{"compound": "Pt(CH3)2(CO)2 adsorbed at the (011) face of PtSi with Si termination (axis convention b < a < c)", "method": "rev-vdW-DF2", "remark": "this method missed its lab check", "surface binding energy of the adsorbate, E_b (negative if bound) [eV]": -1.35, "formation energy referenced to solid Pt and gas-phase CH4, H2O and H2 [eV]": 4.94}
{"compound": "Hf7P4", "space_group": "C2/m", "method": "optB88-vdW//rev-vdW-DF2", "remark": "not checked against measurements", "harmonic Gibbs free energy of formation at 200 °C from solid Hf and black phosphorus [eV/atom]": -1.035, "harmonic Gibbs free energy of formation at 300 °C from solid Hf and black phosphorus [eV/atom]": -1.030, "harmonic Gibbs free energy of formation at 400 °C from solid Hf and black phosphorus [eV/atom]": -1.025}
{"compound": "the gas-phase dissociation Ti(CF3)Cl3 → TiCl3 + CF3", "method": "r²SCAN-D4//ωB97X-D3(BJ)", "remark": "not checked against measurements", "bond dissociation energy (BDE) at 0 K [eV]": 2.11}
{"compound": "surface decomposition of Ta(CH3)3Cl2* to Ta(CH3)3Cl* + Cl* on the Al termination of Al3Ta(110)", "method": "harmonic transition-state theory on optB88-vdW//rev-vdW-DF2", "remark": "the same calculation in rev-vdW-DF2 missed its lab check on barriers; an adsorbed state has a lower form, perhaps behind a barrier", "log10 k_fwd (s⁻¹) at 200 °C": 9.5, "log10 k_fwd (s⁻¹) at 300 °C": 9.9, "log10 k_fwd (s⁻¹) at 400 °C": 10.2}
{"compound": "gaseous LaBr3", "system": "name: lanthanum tribromide", "method": "ωB97M-V without VV10//ωB97X-D3(BJ)", "permanent electric dipole moment [D]": 1.51}
{"compound": "one Mo atom on free-standing pristine monolayer h-BN, at 2% biaxial tension", "method": "rev-vdW-DF2 on r²SCAN+rVV10 geometries", "remark": "not checked against measurements; assumes that the spin changes freely", "through-plane migration barrier across the sheet from the landing site [eV]": 4.53}
{"compound": "(001)-oriented polar orthorhombic Hf0.5Zr0.5O2 film (space group Pca2_1) between two short-circuited IrAl(110) electrodes", "system": "8 cation planes thick, ordered alloy, CsCl-type IrAl strained to fit the film, abrupt single-domain model, polarization counted from cubic fluorite, polarized from bottom to top, with one O moved from the film's outermost layer into the electrode at the bottom interface, one per 79 Å², neutral cell", "method": "r²SCAN+rVV10", "remark": "not checked against measurements", "d(vacancy–nearest O) after relaxation [angstrom]": 2.46, "d(vacancy–nearest Ir) after relaxation [angstrom]": 2.04, "d(vacancy–nearest Hf) after relaxation [angstrom]": 2.08, "d(vacancy–nearest Al) after relaxation [angstrom]": 1.70, "distance from the moved O to the nearest O (after relaxation) [Å]": 2.98, "distance from the moved O to the nearest Ir (after relaxation) [Å]": 2.02}
{"compound": "gas-phase reaction P(NMe2)2 → P(NMe2) + NMe2", "method": "ωB97M(2)//PBE0-D3(BJ)", "remark": "not checked against measurements", "bond dissociation enthalpy (BDE) at 298 K [kJ/mol]": 269.5}
{"compound": "pristine TiN(100)", "system": "reaction [C6H5N]H* + MoCp2H2 → [C6H5N]MoH(C5H5)2* + H2 (MoCp2H2 = bis(cyclopentadienyl)dihydridomolybdenum) at a full inhibitor layer of aniline (bound by aniline → C6H6N* + ½ H2; 4.5 per nm²), less one molecule per cell,, 1.78 nm² cell", "method": "r²SCAN+rVV10", "remark": "not checked against measurements; other bonds change too", "reaction energy to the adsorbed products, relative to the separated reactants [eV]": 1.28, "reaction energy from the separated reactants to the separated products [eV]": 1.31}
{"compound": "V2B3", "space_group": "Cmcm", "system": "(110) top surface, current in that plane and perpendicular to [001], single crystal with fully diffuse surfaces", "method": "r²SCAN + a Boltzmann size-effect model", "remark": "not checked against measurements; its bulk resistivity comes from a calculation that missed its lab check", "295 K resistivity of a square nanowire, 5 nm × 5 nm cross-section [uOhm cm]": 42.5, "295 K resistivity of a square nanowire, 10 nm × 10 nm cross-section [uOhm cm]": 29.4, "295 K resistivity of a square nanowire, 20 nm × 20 nm cross-section [uOhm cm]": 22.8}
{"compound": "cyclo[C(C)CHCHCHCH]* + * → cyclo[C(C)CCHCHCH]* + H* over Ir(111)", "method": "r²SCAN+rVV10//rev-vdW-DF2", "remark": "the same calculation in rev-vdW-DF2 missed its lab check", "activation energy (E_a) relative to the adsorbed reactant state [eV]": 1.02}
{"compound": "the gas-phase dissociative ionization e⁻ + SnH(OH)2 → Sn(OH)2⁺ + H + 2 e⁻", "method": "CCSD(T)//ωB97X-D3(BJ)", "remark": "not checked against measurements", "thermodynamic threshold energy at 0 K [eV]": 10.43}
{"compound": "H interstitial in amorphous In-Ga-O (In:Ga = 1:1)", "system": "180-atom sample no. 5, Fermi level at the conduction band minimum, against ½H2", "method": "HSE06 (relaxed in HSE06)", "remark": "a learned potential made the glass; not checked against measurements", "min. E_f over sites (charge state +1) [eV]": -1.09, "minimum E_form over sites (q = -1, non-hydride structures omitted at q = -1) [eV]": 0.82}
{"compound": "NbPtGe", "space_group": "Pnma, no. 62", "system": "r2SCAN structure, axes b < a < c", "method": "LAK + Boltzmann transport with a constant mean free path", "remark": "the same calculation in r2SCAN missed its lab check", "low-field Hall coefficient R_0 for H ∥ a at T = 295 K [×10⁻¹⁰ m³/C]": -1.84, "initial slope dρ_H/dB of the ordinary Hall resistivity for B ∥ b at 295 K (negative if electron-like) [×10⁻¹⁰ m³/C]": -7.35, "ordinary part of the weak-field Hall coefficient at 295 K for H//c (R_H < 0 if electron-like) [×10⁻¹⁰ m³/C]": -2.75, "ordinary ⟨R_H⟩ (295 K, B → 0, orientation average) [×10⁻¹⁰ m³/C]": -3.98}
{"compound": "zinc-blende GaAs", "space_group": "F-43m", "system": "Cu on Ga's site, in its lowest form at each charge", "method": "HSE", "(-1/0) defect level above the top of the valence band [eV]": 0.16, "pressure coefficient of the (0/-1) charge transition level with respect to the valence band edge [meV/GPa]": -1, "d(E_C − E_T)/dp, 0/-1 level [meV/GPa]": 118, "measured": "GaAs (F-43m): defect level above the valence band = 0.14 eV (for Cu, acceptor, one of five levels)"}
{"compound": "an O dangling bond (backed by one Si) near the interface of SiO2 on Si(111)", "system": "4.2 Å into the amorphous SiO2 from interface 1, Fermi level at the VBM of Si, against H2 molecules", "method": "HSE", "remark": "one site in one model; not checked against measurements", "formation energy relative to the H-passivated site (q = -1) [eV]": 2.82}